Simulation summary

crystal, space group, method, remark, a [Å], c-axis length [Å], measured
AsI3, "R-3, no. 148", PBE+D3, it relaxed far from the starting structure, 7.081, 20.010, "a = 7.215, c = 21.468 Å"